Task: estimate the r2SCAN+rVV10 result for Ba2IrKO6 (No. 14).
Answer: magnetization M 0.00 μ_B/atom

Q: What does HSE06 give for Ga3InO6 (No. 2)?
A: The magnetization M is 0.00 μ_B/atom.

Q: What does r2SCAN give for AlReO4 (P21/c)?
A: The magnetization M is 0.00 μ_B/atom.

Task: estimate the r2SCAN result for Bi2Na3O6 (No. 13).
Answer: magnetization M 0.00 μ_B/atom

Q: What does r2SCAN+rVV10 give for (C6H8ON5)(NO3) (P-1)?
A: The magnetization M is 0.00 μ_B/atom.

Task: estimate the r2SCAN result for In6Li6Mg6SeTe17 (No. 1).
Answer: magnetization M 0.00 μ_B/atom

Q: What does r2SCAN give for La5MoN18Ni6 (No. 8) (remark: the magnetic order is undecided)?
A: The magnetization M is 0.04 μ_B/atom.

Task: estimate the r2SCAN+U result for B2CoHfO6 (No. 148).
Answer: magnetization M 0.00 μ_B/atom

Task: estimate the r2SCAN result for Ga5V4O16(PO4)·H2O (No. 1).
Answer: magnetization M 0.00 μ_B/atom

Task: estimate the r2SCAN result for O2Ti (No. 164).
Answer: magnetization M 0.00 μ_B/atom

Task: estimate the r2SCAN result for TlLu7Ge4O20 (Pc).
Answer: magnetization M 0.00 μ_B/atom

Task: estimate the HSE06 result for NaAg2Mg2Ga3S8 (Pc).
Answer: magnetization M 0.00 μ_B/atom